CrRbCl3 (P3_121, #152), transition: Curie / r2SCAN+U fit to orders, Monte Carlo / Curie temperature from exchange parameters fitted to energies of magnetic configurations: 311 K